* ordered Sc0.1Al0.9N (space group P3m1, trigonal): r2SCAN, for one domain at 0 K magnitude of the longitudinal piezoelectric coefficient d33 along c 3.3 pC/N
* NaZnAlS3 (space group Cc, monoclinic): r2SCAN, for one domain at 0 K magnitude of the longitudinal piezoelectric coefficient d33 along c 10.1 pC/N
* LiVO3 (space group R3c, rhombohedral): PBEsol, for one domain at 0 K magnitude of the longitudinal piezoelectric coefficient d33 along c 9.2 pC/N
* wurtzite LaN: r2SCAN, for one domain at 0 K magnitude of the longitudinal piezoelectric coefficient d33 along c 82.8 pC/N
* KBa4Be4V2O6(BO3)4ICl2 (space group P42nm): PBEsol, for one domain at 0 K magnitude of the longitudinal piezoelectric coefficient d33 along c 11.5 pC/N
* LiCaCuSiS4 (space group Pc, monoclinic): r2SCAN, for one domain at 0 K magnitude of the longitudinal piezoelectric coefficient d33 along c 18.8 pC/N
* Li2MgTiO4 (space group Pmn21): r2SCAN, for one domain at 0 K magnitude of the longitudinal piezoelectric coefficient d33 along c 30.2 pC/N
* BaCdGeS4 (space group Fdd2, orthorhombic): r2SCAN+rVV10, for one domain at 0 K magnitude of the longitudinal piezoelectric coefficient d33 along c 1.1 pC/N
* Na2B4O7 (space group I41cd, tetragonal): r2SCAN, for one domain at 0 K magnitude of the longitudinal piezoelectric coefficient d33 along c 17.5 pC/N
* Na2SnGeI3Br3 (space group R3): r2SCAN+rVV10, for one domain at 0 K magnitude of the longitudinal piezoelectric coefficient d33 along c 65.2 pC/N
* wurtzite MgS (space group P63mc, hexagonal): r2SCAN+rVV10, for one domain at 0 K magnitude of the longitudinal piezoelectric coefficient d33 along c 13.8 pC/N
* Mg2TaN3 (space group Cmc21, orthorhombic): r2SCAN, for one domain at 0 K magnitude of the longitudinal piezoelectric coefficient d33 along c 25.0 pC/N
* SiO2 (space group P61, hexagonal): r2SCAN, for one domain at 0 K magnitude of the longitudinal piezoelectric coefficient d33 along c 0.8 pC/N
* Na2MgTe2 (space group Cmc21): r2SCAN, for one domain at 0 K magnitude of the longitudinal piezoelectric coefficient d33 along c 15.9 pC/N
* Ba2TiO4 (space group Fmm2): r2SCAN, for one domain at 0 K magnitude of the longitudinal piezoelectric coefficient d33 along c 27.8 pC/N
* K2MgTe2 (space group Cmc21, orthorhombic): r2SCAN+rVV10, for one domain at 0 K magnitude of the longitudinal piezoelectric coefficient d33 along c 16.9 pC/N
* Li3MgZrNb3W4O24 (space group R3, rhombohedral): r2SCAN, for one domain at 0 K magnitude of the longitudinal piezoelectric coefficient d33 along c 8.5 pC/N
* Zn2ZrTiN4 (space group Pmc21, orthorhombic): r2SCAN, for one domain at 0 K magnitude of the longitudinal piezoelectric coefficient d33 along c 18.4 pC/N
* BaGa3AlThN6 (space group P1): r2SCAN, for one domain at 0 K magnitude of the longitudinal piezoelectric coefficient d33 along c 3.4 pC/N
* CsNbO2F2 (space group Pc, monoclinic): PBEsol, for one domain at 0 K magnitude of the longitudinal piezoelectric coefficient d33 along c 129.2 pC/N
* ScGaO3 (space group R3c): r2SCAN, for one domain at 0 K magnitude of the longitudinal piezoelectric coefficient d33 along c 6.5 pC/N
* Al2CTe (space group Pna21, orthorhombic): r2SCAN, for one domain at 0 K magnitude of the longitudinal piezoelectric coefficient d33 along c 0.1 pC/N
* NaFeO2 (space group Pna21): PBEsol+U, for one domain at 0 K magnitude of the longitudinal piezoelectric coefficient d33 along c 12.4 pC/N
* CaMg5Ta2O2N6 (space group Pm, monoclinic): r2SCAN, for one domain at 0 K magnitude of the longitudinal piezoelectric coefficient d33 along c 44.6 pC/N